Calculated properties

Within HSE06 hybrid DFT, a neutral Cu interstitial in VSn3S6Se2 in Cm (24-atom cell, from the pure elements) (remark: doubtful: it includes the strain energy of another functional's geometry) is found to have an energy of formation of -1.5 eV.
A (010) slab of Cu2SiS2Se in Imm2 (16.5 Å film) was studied in vdW-DF-cx (remark: doubtful: it includes the strain energy of another functional's geometry), where its specific surface energy equals 0.6 J/m^2.